Simulation summary

Hf-substituted perovskite CaTiO<sub>3</sub> (5 Hf on Ti sites per 8 formula units), single SQS, relaxed to zero stress by r2SCAN+rVV10 (remark: not checked against measurements) -> relative energy ΔE referenced to 0.375 perovskite CaTiO<sub>3</sub> and 0.625 perovskite CaHfO<sub>3</sub> 62.0 meV per formula unit